Calculated properties

Within rev-vdW-DF2//r2SCAN+rVV10, the removal of one surface atom as CuBr2(g) on Br-covered Cu(100) at a coverage of 7.9 Br atoms/nm², starting from the clean surface (1.01 nm² surface cell) (remark: not checked against measurements; an upper bound) is found to have a removal energy (at the easiest site found, with any ligands taken from the surface) of 3.43 eV.
Ag on Ta's site in TaN in P-6m2 (rich limits set by the pure elements or spontaneous vacancies, ignoring other compounds) was studied in r2SCAN meta-GGA (remark: not checked against measurements), where its solution energy (Ta-rich, Ag from bulk Ag) equals 5.36 eV and its solution energy (N-rich, Ag from bulk Ag) equals 2.70 eV.
The band of the symmetric Si-O stretch of O bonded to C and Si (mixed with the skeletal bend at Si bonded to C and three O; Si-C stretch of CH2 bonded to C and Si; one mode per cell) at the reacting site after the step O-H* + Si(nPr)(OMe)3 → O-Si(nPr)(OMe)2* + MeOH on amorphous SiO2 surface model (OH coverage = 4.1 nm⁻²) (cell area 1.5 nm²) was studied in r2SCAN+rVV10 (remark: not checked against measurements; one small patch, and a learned potential made the glass; the product may have lower forms), where its infrared intensity (per cell, field normal to the surface) equals 56 km/mol.
the reaction Al(N(CH3)2)(Me-amd)* → Al(Me-amd)* + N(CH3)2* on Al-terminated RuAl(100) (Me-amd: N,N'-dimethylacetamidinate) was studied in rev-vdW-DF2 (remark: this method missed its lab check), where its activation barrier from the adsorbed reactant equals 0.89 eV.
Within rev-vdW-DF2//r2SCAN+rVV10, the ligand transfer F* + CCl4 → Cl* + CFCl3, which hands Cl to a top Al atom (originally bonded to 6 F) on sixfold-coordinated site on the α-AlF3 (01-12) surface (1.92 nm² surface cell) (remark: r2SCAN+rVV10 missed its lab check on barriers; a higher saddle may lie on the way; the barrier may be largely the molecule's release from another site; the saddle may be that of another motion) is found to have an activation barrier (from the adsorbed state) of 0.74 eV, a transition-state energy (relative to the separated reactants) of 0.23 eV, a reverse barrier (from an intermediate) of 0.74 eV and an overall barrier (largest rise from any state to a later one, desorption included) of 0.74 eV.
Within r2SCAN+rVV10, a neutral C atom on N's site in clean (10-10) face of AlN (1.23 nm² surface cell) is found to have a mean length of the C atom's bonds to the host (in the top atomic layer) of 1.91 Å, a mean length of the C atom's bonds to the host (in the second atomic layer) of 1.94 Å, a mean length of the C atom's bonds to the host (in the third atomic layer) of 1.97 Å, a mean length of the C atom's bonds to the host (in the fourth atomic layer) of 1.96 Å and a mean length of the C atom's bonds to the host (in the sixth atomic layer) of 1.96 Å.
Within r2SCAN meta-GGA, Li at the Hf position (LiHf) in ferroelectric orthorhombic hafnium dioxide (remark: this charge state isn't settled) is found to have a distance from the Li atom to its nearest neighbour, O (charge +1) of 1.93 Å and a displacement of the Li atom from the lattice site (charge +1) of 0.52 Å.
the gas-phase dissociative ionization e⁻ + MoCl2Br2 → MoClBr2 + Cl⁺ + 2 e⁻ was studied in r2SCAN-D4//ωB97X-D3(BJ) (remark: not checked against measurements), where its thermochemical threshold energy at 0 K equals 16.71 eV.
Within PBE0-D3(BJ)//ωB97X-D3(BJ), gaseous RuOBr⁺ (singlet, cation of: bromooxoruthenium) (remark: a ground state's spin is unsure) is found to have an electronic energy of the triplet relative to the singlet of 0.29 eV and an electronic energy of the quintet relative to the singlet of 0.17 eV.
Within r2SCAN meta-GGA, an additional beryllium atom in the amorphous Ta36Si14N50 matrix (inserted into the largest voids, then relaxed, average over sites) (remark: a learned potential made the glass) is found to have a magnetic moment of Be (at rest) of 0.0 μB and a distance from Be to its nearest atom (at rest) of 1.64 Å.
H⁺ fragment ion production via e⁻ + IrH(PF3)4 → Ir(PF3)4 + H⁺ + 2e⁻ in the gas phase was studied in r2SCAN-D4//ωB97X-D3(BJ) (remark: not checked against measurements), where its thermochemical threshold energy at 0 K equals 17.06 eV.
Within ωB97M-V/SMD//B3LYP-D4 with 12 explicit outer waters, [Ti(OH)(H2O)5]3+ in water (singlet with an octahedral ligand arrangement) is found to have a mean total intrinsic atomic orbital charge on the outer waters of 1.09 e.
the aqueous equilibrium [In(H2O)6]³⁺ + NH3 ⇌ [In(NH3)(H2O)5]³⁺ + H2O was studied in ωB97M-V/SMD//B3LYP-D4 with no outer waters (remark: this method missed its lab check; the method's mean absolute error on like measurements is 8.1 log units), where its log10 of the binding constant at 25 °C equals 8.8 and its standard Gibbs energy of reaction at 25 °C equals -50.1 kJ/mol.
Within r2SCAN+rVV10, single Ga atom on free-standing ML 1T-TiS2 with a top-bottom S vacancy pair at the shortest possible separation (remark: this method missed its lab check; the empty opening is metastable) is found to have a binding energy (at its deepest site, against the free atom, positive if bound) of 2.82 eV, an energy relative to the free atom (at the transition state for passing through) of -1.46 eV, an energy relative to bulk Ga (at its deepest site) of 0.21 eV, an energy relative to bulk Ga (at the transition state for passing through) of 1.57 eV, an energy relative to an adatom on the pristine sheet (at its deepest site) of 0.17 eV and an energy relative to an adatom on the pristine sheet (at the transition state for passing through) of 1.53 eV.
Within ωB97M-V/C-PCM//B3LYP-D4, Si-N bond breaking by H2O (aqueous, Si3N4 cluster model Si(NHSiH3)2F-NHSiH3) (associative pathway in pure water, 3 extra explicit H2O) (remark: this method missed its lab check) is found to have a Gibbs energy of the product complex relative to the separated reactants (25 °C) of -21.8 kJ/mol.
Randomly placed Hf vacancies in HfN in Fm-3m (2.9 per 100 lattice sites, or 6% of the Hf sites, atoms at rest, averaged over directions) was studied in r2SCAN + Kubo-Greenwood on PBEsol geometries (remark: not checked against measurements), where its residual resistivity equals 15.5 μΩ cm and its residual resistivity per defect concentration equals 5.4 μΩ cm per % of sites.